{"formula": "K3Cu8Te2S4", "sg": "C2/m", "xc": "DFT (r2SCAN)", "formation energy from the elements [eV/atom]": -0.57}
{"formula": "technetium tetraiodide", "sg": "P2/c", "xc": "r²SCAN+rVV10", "hole effective mass at 8° from the c* axis [m₀]": 1.7, "effective mass of holes in the b direction [m₀]": 4.0, "effective hole mass along a direction 8° from the a axis [m₀]": 7.0}
{"formula": "YAgUS4", "sg": "Imma", "xc": "hybrid DFT (HSE06)", "calculated lowest direct bandgap [eV]": 1.84}
{"formula": "Ca4PdGe3", "sg": "Pmm2", "xc": "DFT (r2SCAN)", "average Bader volume of Ca [Å3]": 15.4, "average Bader volume of Pd [Å3]": 34.5, "average Bader volume of Ge [Å3]": 34.2}
{"formula": "LaFeO2(O2)", "sg": "P-1", "xc": "r²SCAN+U", "E_hull [meV/atom]": 234, "theoretical density [g cm⁻³]": 5.52}
{"formula": "BiGaTi2S6", "sg": "P21/m", "xc": "DFT (r2SCAN)", "per-atom electron population of the occupied Bi(6s) states": 1.9, "barycentre of the filled part of the Bi 6s band referenced to the Fermi energy [eV]": -11.49, "per-atom electron population of the occupied Bi(6p) states": 2.2, "per-atom electron population of the occupied Ga(4s) states": 1.0, "barycentre of the filled part of the Ga 4s band referenced to the Fermi energy [eV]": -8.88, "per-atom electron population of the occupied Ga(4p) states": 1.7}
{"formula": "Ba5Mg4In4", "sg": "I4/m", "xc": "DFT (r2SCAN)", "d ln M/d ln V": 3.98, "bulk modulus −V(∂P/∂V) [GPa]": 24.3}
{"formula": "CsKAsP2", "sg": "Fmmm", "xc": "r²SCAN+rVV10 shifted to the HSE06 gap", "calculated E_onset − Eg [eV]": 0.33, "direct optical absorption onset E_onset at 10 μm⁻¹ [eV]": 1.76, "optical absorption coefficient for vertical transitions at a wavelength of 589 nm [per μm]": 33, "photovoltaic efficiency limit of a 0.5 μm film from direct optical transitions [%]": 23.2}